{"compound": "a free-standing (001) film of 6 cation layers cut from polar orthorhombic (Pca21) HfO2", "system": "polar axis c, with 1 × (Cl⁻ added on the positive face and H⁺ added on the negative face) per 26 Å² cell", "method": "r²SCAN+rVV10", "remark": "not checked against measurements", "γ_surf (mean of both faces, relative to the crystal and free HCl at 0 K) [J/m^2]": 1.46, "energy with respect to the bulk monoclinic (P21/c) phase and isolated HCl at 0 K [meV per cation]": 441.4, "E(parent bulk) − E(monoclinic P21/c bulk) [meV per cation]": 44.8}
{"compound": "free-standing (100) slab of polar orthorhombic (Pca21) ZrO₂ with 8 cation layers", "system": "polar axis ∥ c, surface O-to-F exchange (2 F per O) at a coverage of 2 exchanged O per 26 Å² on each face", "method": "LDA on r²SCAN+rVV10 geometries", "remark": "not checked against measurements", "γ_surf (mean of both faces, relative to the crystal and free HF and H2O at 0 K) [J/m^2]": -1.16, "excess energy over the bulk monoclinic (P21/c) polymorph and free HF and H₂O molecules at 0 K [meV per cation]": -193.5, "E(parent bulk) − E(monoclinic P21/c bulk) [meV per cation]": 40.1, "formation energy of the F-substituted slab from the clean slab and HF with loss of H₂O, per O replaced by 2 F (negative if favourable) [eV]": -2.336, "vacuum-level difference ΔE_vac between the two sides (absolute value) [eV]": 0.00}
{"compound": "a free-standing (110) film of 10 cation layers cut from monoclinic (P21/c) Hf0.5Zr0.5O2", "system": "Hf and Zr in alternate planes, bare", "method": "LDA on r²SCAN+rVV10 geometries", "remark": "not checked against measurements", "γ_surf (mean of both faces) [J/m^2]": 1.64, "energy measured from that of the bulk P21/c monoclinic structure [meV per cation]": 391.3, "E(parent bulk) − E(monoclinic P21/c bulk) [meV per cation]": 0.3, "vacuum-level difference ΔE_vac between the two sides (absolute value) [eV]": 0.05}
{"compound": "wurtzite GaN (0001) slab model (space group P63mc, 6 cation layers, no substrate)", "system": "adsorption of NH₂⁻ at the positive polar face and H⁺ at the opposite face, each at an areal density of 3 per 35 Å², 2×2 cell", "method": "LDA on r²SCAN+rVV10 geometries", "remark": "not checked against measurements", "γ_surf (mean of both faces, relative to the crystal and free NH3 at 0 K) [J/m^2]": 0.31, "E − E(bulk P63mc wurtzite + free NH₃) at 0 K [meV per cation]": 56.6, "ΔE_rxn per pair of charges added to the faces (clean-slab reference, NH₃ consumed, exothermic if negative) [eV]": -4.259}